formula, case, functional, remark, solution energy (taking up rock-salt CaO and giving off monoclinic HfO2) [eV per Ca], change in vacuum-level offset upon doping (face nearer the dopants minus far face) [eV]
T-phase (P42/nmc) HfO2 (101) film with 6 layers of metal ions and vacuum on both sides, "indexed on a 3.6 × 3.6 × 5.2 Å cell, bare, doped with 1 Ca for Hf and 1 O vacancy per 45 Å² cell, dopants in the second cation layer", LDA on r²SCAN+rVV10 geometries, not checked against measurements; the doped film is only metastable, -0.780, -0.81